Computed values

α-Ti (P63/mmc); r²SCAN; electronic DOS in a window of about ±0.2 eV centered on the Fermi energy: 0.930 states/eV per atom; mean Fermi velocity ⟨vF⟩: 3.121 10⁵ m/s; Hill shear modulus: 52.36 GPa; Hill Young's modulus EH: 136.8 GPa; structural energy difference ΔE relative to the fcc phase: -70.63 meV atom⁻¹; polycrystalline Poisson's ratio ν (Hill average): 0.306; vs experiment: shear modulus = 45 GPa (polycrystal, 298 K, commercial purity, grade 1, typical, torsion), Young's modulus = 110 GPa (approximate), Poisson's ratio = 0.321 (293 K)
hexagonal close-packed cadmium; PBE; electronic DOS in a window of about ±0.2 eV centered on the Fermi energy: 0.339 states/eV per atom; intraband plasma frequency ωp (E ∥ ab): 8.081 eV; Drude plasma energy ħω_p along the c axis: 8.623 eV; bulk resistivity × MFP, c direction: 10.08 10⁻¹⁶ Ω m²
HfAl2ZnO6 (P-3m1); MACE-MPA-0+D3(BJ) (machine-learned potential); lowest optical phonon frequency at Γ (imaginary shown as negative): 56.95 cm^-1
2H delafossite AlAuO2, -1% biaxial strain in the (0001) plane; HSE06@PBE; calculated Eg^dir: 2.394 eV
Ga2SeS, 2D sheet, +0.5% biaxial strain in its plane; PBE; E_strained − E_unstrained: 0.367 meV atom⁻¹; average in-plane stress (tensile positive): 0.451 N/m
LiCsO (Cmcm); HSE06; calculated Eg: 2.84 eV
BiSbS3, sheet, +1.5% biaxial strain in its plane; PBE (remark: doubtful); directionally averaged hole effective mass (harmonic mean): 1.213 mₑ
beta-Ge3N4 (P63/m), -1.5% biaxial strain in the (0001) plane; HSE06@PBE; calculated Eg^dir: 3.900 eV
alpha-gallium oxide (R-3c); PBE; calculated Eg^dir: 2.933 eV; vs experiment: smallest direct gap = 5.3 eV (α (corundum))
TiScSnLaO6 (F-43m), on the lattice of LaSnAlTiO6; PBE (remark: doubtful); directionally averaged hole effective mass (harmonic mean): 0.827 mₑ
CuYTe2 (P3m1), +2.4% biaxial strain in the (10-10) plane, other dimensions held; PET-MAD-S 1.6+D3(BJ) (machine-learned potential); lowest optical phonon frequency at Γ (imaginary shown as negative): 67.82 cm^-1
Ni2CeSi2 (I4/mmm); PBEsol; electronic DOS in a window of about ±0.2 eV centered on the Fermi energy: 1.151 states/eV per atom
zinc aluminate spinel, +2.4% biaxial strain in the (001) plane, other dimensions held; PBEsol; E_strained − E_unstrained: 14.05 meV atom⁻¹; average of the two in-plane principal stresses (tension taken as positive): 9.682 GPa
VMo3S7Se (P3m1), -1% biaxial strain in the (0001) plane; LDA; electronic DOS in a window of about ±0.4 eV centered on the Fermi energy: 0.226 states/eV per atom; largest local magnetic moment (spin contribution): 0.003 μ_B
Ga6Te3Se2S, 2D sheet, +6% uniaxial strain along a shortest lattice vector, other dimensions held; PBE (remark: doubtful); ionization potential (IP): 5.72 eV
MgW (Cmmm); LDA; lowest optical phonon frequency at Γ (imaginary shown as negative): 114.9 cm^-1